Simulation summary

With DFT-PBEsol, we obtain for Mg2Sc2Ir4B (I4/mmm) a lowest ω_opt(Γ) (< 0 if imaginary) of 82.90 cm⁻¹. Calculations on the (100) surface of CoPdP (P4/nmm) (3.6 Å film) with TM (remark: doubtful) yield an E_vac − EF of 4.81 eV. With DFT-r2SCAN, we obtain for a neutral vacant tantalum site (VTa) (site 1 of 2) in ZrTa4C5 (I4/mmm, no. 139) (50-atom cell) an avg. 1NN radial relaxation around the defect (+ outward, − inward) of 0.090 Å and a max. displacement of host atoms of 0.197 Å. Calculations on AgSbS2 (1 0 0) (P4mm, no. 99) (5.5 Å film) with DFT-PBEsol yield a surface formation energy of 0.20 J m-2. With rMS-RPBEl, we obtain for a neutral vacant sulfur site (VS) (site 1 of 7) in TaMo3S7Te (P3m1, no. 156) (36-atom cell) a density of states N(E) averaged over approximately EF ± 0.4 eV of 0.141 states/eV per atom. Calculations on scandium replacing tin (ScSn) in kesterite Cu2ZnSnS4 (1 in 4) with DFT (LDA) yield a calculated maximum bandgap in the neighbourhood of the Fermi energy of 0.363 eV and a calculated HOMO-LUMO gap of 0.000 eV. With DFT-r2SCAN, we obtain for RhCu5 (Pm, no. 6) an average volume per atom of 12.0 Å3/atom. With MACE-MPA-0 (machine-learned potential), we obtain for Ti6C3SO (C2, no. 5) an aggregate shear-wave velocity VS of 4.783 km/s and a Debye temperature (elastic) of 690.5 K.